Compound  System  Method  Remark  Thermochemical threshold at 0 K [eV]
loss of F⁻ from SnF(OH) on gas-phase electron attachment to leave neutral Sn(OH)  -  PBE0-D3(BJ)//ωB97X-D3(BJ)  not checked against measurements  1.97
gas-phase negative ion formation via e⁻ + GeFBr → GeBr⁻ + F  -  r2SCAN-D4//ωB97X-D3(BJ)  not checked against measurements  3.91
gas-phase dissociative electron attachment e⁻ + SiI(OMe) → SiI + OCH3⁻  -  ωB97M-V//ωB97X-D3(BJ)  not checked against measurements  3.24
gas-phase dissociative electron attachment e⁻ + n-C3F7OCF=CF2 → CF3CF2CFOCFCF2⁻ + F  parent molecule: perfluoro(propyl vinyl ether)  r2SCAN-D4//ωB97X-D3(BJ)  not checked against measurements  2.84
gas-phase negative ion formation via e⁻ + CuO2 → CuO⁻ + O  -  CCSD(T)//ωB97X-D3(BJ)  not checked against measurements; a ground state's spin is unsure  0.65
Ga(OH2)⁺ + H + 2e⁻ channel in electron ionization of gaseous GaH(OH2)  -  ωB97M-V//ωB97X-D3(BJ)  not checked against measurements  7.94
the gas-phase dissociative ionization e⁻ + ScCl2I → ScCl2⁺ + I + 2 e⁻  -  r2SCAN-D4//ωB97X-D3(BJ)  not checked against measurements  10.75
WF2⁺ + H + 2e⁻ channel in electron ionization of gaseous WHF2  -  ωB97M-V//ωB97X-D3(BJ)  not checked against measurements; a ground state's spin is unsure  11.16
gas-phase dissociative ionization e⁻ + Si(allyl)Me3 → SiMe3 + allyl⁺ + 2 e⁻  -  r2SCAN-D4//ωB97X-D3(BJ)  not checked against measurements  11.19
gas-phase dissociative electron attachment e⁻ + InH2(SiMe3) → InH2 + SiMe3⁻  -  PBE0-D3(BJ)//ωB97X-D3(BJ)  not checked against measurements  1.87
gas-phase dissociative ionization e⁻ + Ir(C5Me5) → Ir⁺ + C5Me5 + 2 e⁻  -  r2SCAN-D4//ωB97X-D3(BJ)  not checked against measurements; a ground state's spin is unsure  12.05
gas-phase DEA process e⁻ + Cr(OH) → Cr + OH⁻  -  CCSD(T)//ωB97X-D3(BJ)  not checked against measurements  1.98
the gas-phase dissociative electron attachment e⁻ + Mo(O)EtCl → MoEtCl + O⁻  -  CCSD(T)//ωB97X-D3(BJ)  not checked against measurements; some of this molecule's thresholds have a large triples correction; a ground state's spin is unsure  5.11
e + SiH(CF3) → CF3 + SiH+ + 2e (dissociative ionization, gas phase)  -  CCSD(T)//ωB97X-D3(BJ)  not checked against measurements  10.96
the gas-phase ion-pair formation e⁻ + Ge(OH)(OtBu) → Ge(OtBu)⁺ + OH⁻ + e⁻  -  r2SCAN-D4//ωB97X-D3(BJ)  not checked against measurements  9.03
the gas-phase dissociative ionization e⁻ + ZnEt2(SMe2) → ZnEt(SMe2) + C2H5⁺ + 2 e⁻  -  B2GP-PLYP-D3(BJ)//ωB97X-D3(BJ)  not checked against measurements  10.91
gas-phase dissociative electron attachment e⁻ + SiMe3Et → SiMe3 + C2H5⁻  -  r2SCAN-D4//ωB97X-D3(BJ)  not checked against measurements  3.84
gas-phase ion-pair formation e⁻ + MoMe(CO)3 → Mo(CO)3⁺ + CH3⁻ + e⁻  -  ωB97M-V//ωB97X-D3(BJ)  not checked against measurements  9.42
gas-phase dissociative electron attachment e⁻ + BMe(NH2)2 → B(NH2)2⁻ + CH3  -  CCSD(T)//ωB97X-D3(BJ)  not checked against measurements  4.30
gas-phase dissociative ionization e⁻ + Sn(iPr)(NMe2) → Sn(NMe2)⁺ + iPr + 2 e⁻  -  PBE0-D3(BJ)//ωB97X-D3(BJ)  not checked against measurements  8.30
the gas-phase ion-pair formation e⁻ + GaCl → Ga⁺ + Cl⁻ + e⁻  -  PBE0-D3(BJ)//ωB97X-D3(BJ)  not checked against measurements  7.25
the gas-phase dissociative ionization e⁻ + SiEt4 → SiEt3⁺ + C2H5 + 2 e⁻  -  PBE0-D3(BJ)//ωB97X-D3(BJ)  not checked against measurements  9.59
gas-phase dissociative electron attachment e⁻ + HfMeF2 → HfF2⁻ + CH3  -  B2GP-PLYP-D3(BJ)//ωB97X-D3(BJ)  not checked against measurements  2.15
fragmentation of a free RhO molecule into the Rh⁻ anion and atomic oxygen upon electron capture  -  ωB97M-V//ωB97X-D3(BJ)  not checked against measurements; an atom's spin-orbit lowering may be too small  3.04